{"compound": "Ag2RhF8", "space_group": "C2/m", "method": "r²SCAN", "average Ag Bader charge [e]": 1.28, "average Rh Bader charge [e]": 2.08, "average F Bader charge [e]": -0.58}
{"compound": "YC", "space_group": "C2/m", "method": "r2SCAN+rVV10", "average Y Bader charge [e]": 1.30, "average C Bader charge [e]": -1.25}
{"compound": "Ca(BF4)2", "space_group": "R-3", "method": "r2SCAN+rVV10", "average Ca Bader charge [e]": 1.77, "average B Bader charge [e]": 2.53, "average F Bader charge [e]": -0.85}
{"compound": "C4H6N4O4", "space_group": "P-1", "method": "r2SCAN+rVV10", "average C Bader charge [e]": 1.35, "average H Bader charge [e]": 0.52, "average O Bader charge [e]": -1.07, "average N Bader charge [e]": -1.05}
{"compound": "NaVTeO5", "space_group": "P2_1/c", "method": "r²SCAN", "average Na Bader charge [e]": 0.91, "average V Bader charge [e]": 2.24, "average Te Bader charge [e]": 2.47, "average O Bader charge [e]": -1.12}
{"compound": "MgAu4Zn2", "space_group": "I4/mmm", "method": "r²SCAN", "average Mg Bader charge [e]": 1.62, "average Au Bader charge [e]": -0.70, "average Zn Bader charge [e]": 0.59}
{"compound": "Ga5Bi", "space_group": "Cmmm", "method": "r²SCAN", "average Ga Bader charge [e]": 0.01, "average Bi Bader charge [e]": -0.06}
{"compound": "MnAu4Sn", "space_group": "P4/mmm", "method": "r²SCAN", "average Mn Bader charge [e]": 1.07, "average Au Bader charge [e]": -0.47, "average Sn Bader charge [e]": 0.81}
{"compound": "Ba3SrPtBi2", "space_group": "Immm", "method": "r2SCAN+rVV10", "average Ba Bader charge [e]": 1.28, "average Sr Bader charge [e]": 1.35, "average Pt Bader charge [e]": -1.47, "average Bi Bader charge [e]": -1.86}
{"compound": "Cs2NbI4F2", "space_group": "I4/mmm", "method": "r2SCAN+rVV10", "average Cs Bader charge [e]": 0.83, "average Nb Bader charge [e]": 2.12, "average I Bader charge [e]": -0.60, "average F Bader charge [e]": -0.69}
{"compound": "Ba5Pt5Zn2", "space_group": "C2/m", "method": "r²SCAN", "average Ba Bader charge [e]": 1.25, "average Pt Bader charge [e]": -1.28, "average Zn Bader charge [e]": 0.07}
{"compound": "CoPuO4", "space_group": "Cmmm", "method": "r2SCAN+U", "average Co Bader charge [e]": 1.49, "average Pu Bader charge [e]": 2.70, "average O Bader charge [e]": -1.05}
{"compound": "Sr2AlHO3", "space_group": "I4mm", "method": "r²SCAN", "average Sr Bader charge [e]": 1.55, "average Al Bader charge [e]": 2.56, "average O Bader charge [e]": -1.63, "average H Bader charge [e]": -0.75}
{"compound": "Ca4PbSn", "space_group": "P4/mmm", "method": "r²SCAN", "average Ca Bader charge [e]": 1.35, "average Pb Bader charge [e]": -2.69, "average Sn Bader charge [e]": -2.71}
{"compound": "VSbO2", "space_group": "C2/m", "method": "r2SCAN+U", "average V Bader charge [e]": 1.88, "average Sb Bader charge [e]": 0.75, "average O Bader charge [e]": -1.31}
{"compound": "La3Pd8Ag", "space_group": "R3m", "method": "r²SCAN", "average La Bader charge [e]": 1.51, "average Pd Bader charge [e]": -0.54, "average Ag Bader charge [e]": -0.20}
{"compound": "SrPb3", "space_group": "Pm-3m", "method": "r²SCAN", "average Sr Bader charge [e]": 1.31, "average Pb Bader charge [e]": -0.44}
{"compound": "Nb5Co4P4", "space_group": "I4/m", "method": "r²SCAN", "average Nb Bader charge [e]": 1.02, "average Co Bader charge [e]": 0.01, "average P Bader charge [e]": -1.28}
{"compound": "YNiGe2", "space_group": "Immm", "method": "r²SCAN", "average Y Bader charge [e]": 1.68, "average Ni Bader charge [e]": -0.57, "average Ge Bader charge [e]": -0.56}
{"compound": "LaAgAl", "space_group": "C2/m", "method": "r²SCAN", "average La Bader charge [e]": 1.39, "average Ag Bader charge [e]": -1.23, "average Al Bader charge [e]": -0.16}
{"compound": "CaFeB4", "space_group": "Cmmm", "method": "r²SCAN", "average Ca Bader charge [e]": 1.36, "average Fe Bader charge [e]": 0.52, "average B Bader charge [e]": -0.47}
{"compound": "Li14P2O3N6", "space_group": "P-3", "method": "r²SCAN", "average Li Bader charge [e]": 0.87, "average P Bader charge [e]": 3.49, "average O Bader charge [e]": -1.70, "average N Bader charge [e]": -2.34}
{"compound": "Zr6Pt2P", "space_group": "P-62m", "method": "r²SCAN", "average Zr Bader charge [e]": 1.18, "average Pt Bader charge [e]": -2.38, "average P Bader charge [e]": -2.29}
{"compound": "Cs2LiCmI6", "space_group": "Fm-3m", "method": "r2SCAN+rVV10", "average Cs Bader charge [e]": 0.86, "average Li Bader charge [e]": 0.91, "mean net atomic charge of curium from Bader analysis [e]": 1.78, "average I Bader charge [e]": -0.73}
{"compound": "MgCu2Ge", "space_group": "Cmcm", "method": "r²SCAN", "average Mg Bader charge [e]": 1.62, "average Cu Bader charge [e]": -0.41, "average Ge Bader charge [e]": -0.80}
{"compound": "ZrRu3Ga2", "space_group": "P4/mmm", "method": "r²SCAN", "average Zr Bader charge [e]": 1.57, "average Ru Bader charge [e]": -0.82, "average Ga Bader charge [e]": 0.45}
{"compound": "Ta3V8W", "space_group": "P3m1", "method": "r²SCAN", "average Ta Bader charge [e]": 0.32, "average V Bader charge [e]": 0.00, "average W Bader charge [e]": -0.95}
{"compound": "HgZnTe2", "space_group": "R3m", "method": "r2SCAN+rVV10", "average Hg Bader charge [e]": 0.15, "average Zn Bader charge [e]": 0.61, "average Te Bader charge [e]": -0.38}
{"compound": "C14H15ClO2", "space_group": "P2_1", "method": "r2SCAN+rVV10", "average C Bader charge [e]": 0.10, "average H Bader charge [e]": 0.08, "average O Bader charge [e]": -1.21, "average Cl Bader charge [e]": -0.26}
{"compound": "Ti3CAsN", "space_group": "P-3m1", "method": "r²SCAN", "average Ti Bader charge [e]": 1.65, "average C Bader charge [e]": -1.93, "average As Bader charge [e]": -1.17, "average N Bader charge [e]": -1.86}
{"compound": "BaRu2Sn2B", "space_group": "P4/mmm", "method": "r²SCAN", "average Ba Bader charge [e]": 1.20, "average Ru Bader charge [e]": -0.45, "average Sn Bader charge [e]": -0.02, "average B Bader charge [e]": -0.25}
{"compound": "Sr3Cu6P5", "space_group": "Pmmn", "method": "r²SCAN", "average Sr Bader charge [e]": 1.39, "average Cu Bader charge [e]": 0.15, "average P Bader charge [e]": -1.02}